crystal & symmetry & system & theory & remark & substitution energy [eV] \\
\hline
triclinic AgP$_2$BiS$_6$ & P-1 & sulfur-site arsenic (site 2 of 6), 1 in 24 & PBEsol & - & 1.51 \\
orthorhombic Mn-Fe-Ni compound MnFe$_3$Ni$_8$ & F222 & iron-site molybdenum (next to 12 Ni), 1 in 9 & r2SCAN & - & 0.56 \\
cubic W-Ru compound W$_3$Ru & Pm-3n & tungsten-site vanadium, 1 in 24 & PBEsol & - & -0.58 \\
zinc blende BP & - & boron-site manganese, 1 in 27 & HSE06 & doubtful: it includes the strain energy of another functional's geometry & 4.36 \\
orthorhombic AlCuSSe & I2$_1$2$_1$2$_1$ & aluminum-site gallium, 1 in 8 & LDA & doubtful: it includes the strain energy of another functional's geometry & 0.82 \\
cubic K$_{2}$O$_{6}$RuSc & Fm$\bar{3}$m & Ca atom occupying a Sc lattice site (Ca$_{\mathrm{Sc}}$), 1/4 substitution & PBEsol & - & 3.30 \\
tetragonal IrCs$_2$ClBr$_5$ & I4mm & iridium-site antimony, 1 in 4 & r2SCAN & - & -1.48 \\
Ru3AuAl4 & Pmmm & Ga substituting for Al (next to 6 Al and 8 Ru), 1 in 16 & HSE06 & - & 0.84 \\